Calculated properties

crystal & symmetry & system & method & remark & substitutional energy [eV] \\
\hline
Sn3Ge3N8 & Pm & Ga_Sn defect (site 2 of 3), 1 out of 6 & PBE+D3(BJ) & doubtful: it includes the strain energy of another functional's geometry & -0.41 \\
LiTi3S6 & P-3m1 & Se_S defect (site 2 of 3), 1 out of 18 & MACE-MPA-0 (machine-learned potential) & doubtful: it includes the strain energy of another functional's geometry & 0.19 \\
Sn2Ge5Si5 & Pm & Sb_Si defect (site 3 of 5), 1 out of 10 & RPBE & doubtful: it includes the strain energy of another functional's geometry & 0.50 \\
fluorite-type CoSi2 & Fm-3m & Zn substituting for Si, 1 in 16 & PBE & doubtful: it includes the strain energy of another functional's geometry & 1.24 \\
Mg2Zn4S3Te3 & Cm & Ga substituting for Zn (next to 1 S and 3 Te), 1 in 12 & PET-MAD-S 1.6 (machine-learned potential) & - & 0.73 \\
Si4CGe3 & Pm & B_C defect (site 2 of 2), 1 out of 4 & PBE & - & -0.82 \\
GeSi4 & Cm & Sb_Si defect (site 1 of 8), 1 out of 24 & vdW-DF-cx & doubtful: it includes the strain energy of another functional's geometry & 1.12 \\
Sc2InN3 & P-3m1 & S_N defect (next to 6 Sc), 1 out of 12 & LDA & doubtful: it includes the strain energy of another functional's geometry & 1.56 \\